According to r2SCAN, a slab model of the (11-20) surface of Sn2PdAu (~8 Å thick, outermost Sn replaced by Pb) has a work function Φ of 4.14 eV.
According to PBE, a slab model of the (11-20) surface of aluminum (~10 Å thick, outermost Al replaced by Sc) has a work function Φ of 3.39 eV.
At the RPBE+D3+SOC level, a slab model of the (0001) surface of silver (~10 Å thick, outermost Ag replaced by Au) shows a work function Φ of 4.91 eV.
According to PBE, a (100) film of MnVO4 (about 10 Å thick ({110} on the underlying tetragonal axes), with Se for the outermost O) has a work function Φ of 5.40 eV.
According to r2SCAN, a 2D sheet of HfWSTe3 (remark: doubtful) has a work function Φ of 5.03 eV.
At the PBEsol level, the (100) surface of ZrCuSiAs (P4/nmm) (5.5 Å film) shows a work function Φ of 4.63 eV.
At the PBEsol level, a slab model of the (010) surface of lanthanum nickel carbide (thickness ≈ 9 Å, indices referred to the ordered cell, Si substituted for the outermost C) shows a work function Φ of 4.24 eV.
According to LDA, a 2D sheet of GaTlTeS (R3m) (1 layer thick) has a work function Φ of 4.76 eV.
At the LDA level, a 2D sheet of tantalum nickel sulfide (Cmcm) (2L) shows a work function Φ of 5.80 eV.
According to PBEsol, orthorhombic tungsten phosphide(001) (9.4 Å thin film) has a work function Φ of 4.89 eV.
At the PBE level, B2 W0.5Mo0.5(110) (13.5 Å thin film) shows a work function Φ of 4.67 eV.
According to r²SCAN+rVV10, a chlorine dopant on a selenium site (4-fold site) in a sheet of zirconium triselenide (substitution level 1/24) (remark: doubtful) has a work function Φ of 5.26 eV.